DFT (r2SCAN) predicts that an O atom (bonded to 2 Ga and 1 Zn; 3.98 Å from the defect) at interstitial H (charge -1; as H on metal; nearest metals Ga at 1.6 Å, Zn at 2.4 Å, Ga at 3.3 Å, Zn at 3.4 Å and Zn at 3.5 Å) in amorphous InGaZnO4 of low density (4.75 g/cm³) (remark: not checked against measurements; a learned potential made the glass; usually not the lowest form at this charge; without the cell's charged background, about 0.2 eV higher per unit of positive charge; with the core hole its sign may differ) has an initial-state oxygen 1s core-electron binding energy minus its mean value in the film without defects of 0.26 eV and an O 1s binding energy shift in the initial-state approximation, relative to the same atom without the defect of -0.04 eV.